## TiTaFe4 [P-3m1]
r²SCAN results
net magnetization: 1.3 μB per atom

## Sr2MnNpSe5 [Cmc21]
r2SCAN+rVV10 results
net magnetization: 0.9 μB per atom

## Sr3AlV2O9 [P-3m1]
r2SCAN+U results
net magnetization: 0.1 μB per atom

## VMnFe2 [P4/mmm]
r²SCAN results
net magnetization: 1.3 μB per atom

## GdTa7O19 [P-6c2]
r²SCAN results
net magnetization: 0.3 μB per atom

## La2ZnSb [Amm2]
r2SCAN+rVV10 results
net magnetization: 0.0 μB per atom

## LaNiRhSi2 [I-4m2]
r²SCAN results
net magnetization: 0.2 μB per atom

## NaFe3Cl9 [Cc]
r2SCAN+U+rVV10 results
net magnetization: 0.0 μB per atom

## Zn2RhO4 [P4122]
r²SCAN results
net magnetization: 0.1 μB per atom

## La3ZnSi3 [Imm2]
r²SCAN results
net magnetization: 0.0 μB per atom

## Cs2FeAlSe4 [C2]
r2SCAN+rVV10 results
net magnetization: 0.0 μB per atom

## Sr2Eu2SbAsO [I4mm]
r2SCAN+rVV10 results
net magnetization: 2.0 μB per atom

## Fe5Al2SiB2 [Pm]
r²SCAN results
net magnetization: 0.0 μB per atom

## Ta4MoCr [P4/mmm]
r²SCAN results
net magnetization: 0.0 μB per atom

## K2MgMnCl6 [R-3m]
r2SCAN+U+rVV10 results
net magnetization: 0.0 μB per atom

## Na2MnGaS4 [I-4]
r²SCAN results
net magnetization: 0.0 μB per atom

## Y4CoZn [C2/c]
r²SCAN results
net magnetization: 0.0 μB per atom

## CsFeMoF6 [Imma]
r2SCAN+U results
net magnetization: 0.3 μB per atom

## LiTiMoO4 [Cmcm]
r2SCAN+U results
net magnetization: 0.0 μB per atom

## Ta2Se3S [P-6m2]
r2SCAN+rVV10 results
net magnetization: 0.3 μB per atom

## Fe4NiPt4 [I4/mmm]
r²SCAN results
net magnetization: 1.7 μB per atom

## HfTi3Nb2 [C2/m]
r²SCAN results
net magnetization: 0.0 μB per atom

## La2VAgN [P4/mmm]
r²SCAN results
net magnetization: 0.5 μB per atom

## Ba5Al6 [P-6m2]
r²SCAN results
net magnetization: 0.1 μB per atom

## CrFeNi2 [I4/mmm]
r²SCAN results
net magnetization: 0.0 μB per atom

## Tl2BaPaF8 [I-4m2]
r²SCAN results
net magnetization: 0.1 μB per atom

## BaLaSi2 [Cmcm]
r²SCAN results
net magnetization: 0.0 μB per atom

## CePt2GaSi [P4/nmm]
r²SCAN results
net magnetization: 0.0 μB per atom

## VCrC [P3m1]
r²SCAN results
net magnetization: 0.0 μB per atom

## La2NiRh4P3 [P-4m2]
r²SCAN results
net magnetization: 0.1 μB per atom

## Nb4Ru5Zn [P4/mmm]
r²SCAN results
net magnetization: 0.1 μB per atom

## Sr2ScUS6 [P21/c]
r²SCAN results
net magnetization: 0.0 μB per atom